formula & symmetry & case & functional & remark & result \\
\hline
α-quartz SiO2 & P3221 & N on O's site next to N on O's site, charge +1, spin 1/2, about C1 symmetry, nucleus: N with 1 N at 1.38 Å and 2 Si at 1.81 to 1.87 Å, part of the defect and with the most spin & r²SCAN on HSE06 geometries & in a test radical the isotropic part was over 25% off the all-electron value & ¹⁴N isotropic hyperfine coupling constant 31.9 MHz; b(¹⁴N) in A∥ = a + 2b 24.9 MHz \\
gaseous SrCl⁻ & - & anion of: strontium monochloride & ωB97M-V//ωB97X-D3(BJ) & - & spin multiplicity of the ground state 1 \\
single Ta_Rh defect on a site 4.5 Å under the stepped (211) surface of Rh & - & - & rev-vdW-DF2 & this method missed its lab check on pure metals & Ta_Rh defect formation energy with chemical potentials from solid Ta and solid Rh -1.87 eV \\
decomposition of surface-bound CH2CH(CH2)O to surface-bound CH2CH(CH)O and hydrogen adatom on Ir(111) & - & - & harmonic transition-state theory on optB88-vdW//rev-vdW-DF2 & the same calculation in rev-vdW-DF2 missed its lab check on barriers & lg(k_fwd/s⁻¹) at 200 °C 4.6; lg(k_fwd/s⁻¹) at 300 °C 6.1; lg(k_fwd/s⁻¹) at 400 °C 7.2; log10 of the backward rate constant in site⁻¹ s⁻¹ at 300 °C and unit coverages 9.0 \\
vacuum-separated ZrO2 (100) slab containing 8 cation planes and constructed from the tetragonal structure (space group P42/nmc) & - & indexed with a = 3.6 Å, b = 3.6 Å, c = 5.2 Å, coverage of 2 H2O per 37 Å² on each surface & one-shot HSE06 on r²SCAN+rVV10 orbitals and geometries & the same calculation in r2SCAN+rVV10 missed its lab check & surface energy σ (mean of both faces, relative to the crystal and free H2O at 0 K) 0.18 J m-2 \\
Ru (0001), bare & - & tetrakis(dimethylamido)hafnium adsorbed on a full inhibitor layer of methanesulfonic acid (bound by MeSO3H → CH3SO3* + ½ H2; 5.7 per nm²), 1.57 nm² of surface per supercell & r²SCAN+rVV10 & not checked against measurements & ΔE_ads for the molecularly adsorbed state (negative = stable) -0.71 eV \\
a-In–Ga–Zn–O with cation ratio In:Ga:Zn = 5:1:3 & - & O atom (bonded to 1 In, 1 Ga and 2 Zn; 3.85 Å from the defect) at interstitial H (charge -1; as H on metal; nearest metals In at 2.0 Å, In at 2.1 Å, In at 2.3 Å, Zn at 2.8 Å and Ga at 3.4 Å) & DFT-r2SCAN & not checked against measurements; a learned potential made the glass; usually not the lowest form at this charge; without the cell's charged background, about 0.2 eV higher per unit of positive charge; with the core hole its sign may differ & initial-state O 1s core-level binding energy shift relative to the O average in the defect-free film -0.09 eV; O 1s binding energy shift without final-state effects, relative to the same atom in the absence of the defect -0.01 eV \\
oxygen interstitial in melt-quenched amorphous InGaZnO4 (270 K/ps) & - & at a site where it rests at charge 0 as a peroxide ion, with O bonded to Zn at 1.91 Å, Ga at 2.05 Å, and O bonded to Ga at 1.98 Å, Zn at 1.99 Å & HSE06 (relaxed in HSE06) & a learned potential made the glass; not checked against measurements, and a related check on crystals missed; one site in one model & effective U of the defect 0.05 eV \\
adsorbed HBr on hydroxylated anatase-TiO2(001), 4.7 terminal OH/nm² & - & coverage 0.78 per nm², reacted: split into Br (unbound) and H (on O), 1 Br-H bond opened & r²SCAN+rVV10 & not checked against measurements; the real surface's reconstruction is left out; other products may be lower & E_ads for reactive adsorption from the gas phase (negative if exothermic) -0.62 eV \\
the reaction star-C4* → CCC* + C* on Ni/Si-terminated NiSi(111) & - & star-C4: three bare carbon atoms around a fourth & harmonic transition-state theory on optB88-vdW//rev-vdW-DF2 & the same calculation in rev-vdW-DF2 missed its lab check on barriers; the surface itself rearranges & lg(k_fwd/s⁻¹) at 200 °C 0.3; lg(k_fwd/s⁻¹) at 300 °C 2.7; lg(k_fwd/s⁻¹) at 400 °C 4.3; log10 of the backward rate constant in site⁻¹ s⁻¹ at 300 °C and unit coverages -5.2 \\
initially unmodified, bare monoclinic HfO2(-111) in which 3.1 O per square nanometre have each given way to 2 Cl & - & reaction O(surface) + Cl2(g) → 2 Cl(surface) + 1/2 O2(g), periodic surface cell, 1.31 nm² in area & HSE06//r²SCAN+rVV10 & not checked against measurements & ΔE_r averaged over coverage from 0 to this value -0.78 eV \\
HfZrO4 (hafnium zirconate) & Pc & vacant Zr site, net magnetization 0 μB (q = -2), 1 μB (q = -3), metastable geometry for q = -3 & DD-r²SCAN & a lower electronic state was found; one charge is never the lowest (negative U); one vibration describes it poorly; the host also self-traps holes; from an extrapolated curve; such barriers missed their lab check, and real ones can be far lower & nonradiative hole capture barrier in the Marcus approximation, charge state -3 before capture 0.15 eV \\